Calculated properties

compound & system & theory & density of electronic states g(E) within roughly 0.2 eV on either side of the Fermi level [states/eV per atom] \\
\hline
beta-tin-type InSb & (100) facet, 11.6 Å thin film & GGA-PBEsol & 0.365 \\